Calculated properties

* SrMo2O5 (R3m, No. 160): r2SCAN ΔE_f -2.45 eV per atom
* Zn2VN3 (Cmc21, No. 36): r2SCAN bulk modulus K 171 GPa
* Mo4Fe4AlSi3 (Pm, No. 6): r2SCAN density 7.48 g/cm³, cohesive energy 5.13 eV per atom, electronic DOS g(E_F) 0.565 per eV per atom
* Ge3Si (P-4m2, No. 115): r2SCAN magnetic moment 0.00 μB/atom
* Cu3Mg2AlO8 (P4332, No. 212): r2SCAN+U energy above the convex hull of competing phases 53 meV/atom
* ZnNi3S4 (Pca21, No. 29): r2SCAN+rVV10 atomic volume 15.9 Å3/atom
* BaCu2Te2 (I4/mmm, No. 139), (101) surface plane: r2SCAN+rVV10 γ_surf 0.47 J/m^2
* InTiF4 (Pnma, No. 62): r2SCAN+U ΔE_f -3.07 eV per atom
* Ba2TaO5 (P21, No. 4): r2SCAN computed E_gap 1.08 eV
* CrRuO5 (C2/c, No. 15): r2SCAN+rVV10 magnetic moment 0.00 μB/atom
* η-Ti4Cu2O: r2SCAN modulus of rigidity (G) 88 GPa, modulus of elasticity 224 GPa
* SnIr2O7 (C2/c, No. 15): r2SCAN+rVV10 density 9.30 g/cm³, energy above the convex hull of competing phases 68 meV/atom, cohesive energy 4.98 eV per atom, electronic DOS g(E_F) 0.20 per eV per atom